DFT results

Compound, System, Method, Remark, G(reactant complex) − G(separated reactants) at 25 °C [kJ/mol], "Relative Gibbs energy of TS1 (Si-O formation, 25 °C, separated reactants taken as zero) [kJ/mol]", Gibbs energy of the addition intermediate at 25 °C measured from the isolated reactants [kJ/mol], ΔG‡(TS2) with respect to the separated reactants for Si–F bond scission at 25 °C [kJ/mol], "Relative Gibbs energy of the post-reaction complex (25 °C, separated reactants as zero) [kJ/mol]"
aqueous cleavage of the Si-F bond of Si(SiH3)3-F (a cluster model of silicon after a halogen's etch) by HO2⁻ (keeping its O-O bond), "3 further explicit waters, etchant at 1 mol/L, associative path", PBE0-D3(BJ)/SMD//B3LYP-D4, this method missed its lab check, 20.8, 39.9, -21.6, 6.9, -16.9